First-principles data

Task: estimate the HSE06 result for ScHfTaO$_6$ (No. 102).
Answer: formation energy from the elements -3.4 eV atom⁻¹